Formula, Method, Remark, Energy barrier measured from the isolated adsorbed reactants [eV]
reaction TiF* + H* → Ti* + HF* on Si-terminated C49-TiSi2(021) (axes a < c < b), r²SCAN+rVV10//rev-vdW-DF2, "the same calculation in rev-vdW-DF2 missed its lab check; only an estimate, as no saddle converged", 3.04